First-principles data

Formula, Symmetry, Case, Theory, Shear modulus [GPa], Young's modulus [GPa]
orthorhombic BaO₃Sr₂, "Immm, No. 71", -, r2SCAN, 49, 124
monoclinic Br₆Na₃Y, "P2₁/c, No. 14", -, r2SCAN, 9, 23
minyulite (KAl₂(PO₄)₂F·4H₂O), -, -, r2SCAN+rVV10, 38, 94
colquiriite-type CaCrF₆Li, -, -, r2SCAN+U, 34, 88
rhombohedral P₂Se₆Zr, "R3, No. 146", -, r2SCAN+rVV10, 13, 30
orthorhombic Mn₂NbNiP₂, "Pmc2₁, No. 26", -, r2SCAN, 87, 219
perovskite FeO₃Y, -, -, r2SCAN+U, 91, 236
orthorhombic Cl₄Rb₂Sr, "Pbam, No. 55", -, r2SCAN, 8, 21
wurtzite-derived Mg₂N₃P, -, -, r2SCAN, 94.3, 237
tetragonal Mn₄Sc₄Si₇, "I4/mmm, No. 139", NM calculation, r2SCAN, 108, 265
trigonal BiCo₂O₆, "P3̄1m, No. 162", -, r2SCAN+U, 86, 224
cubic Ni₆PbY₁₂, "Im3̄, No. 204", -, PBEsol, 27, 72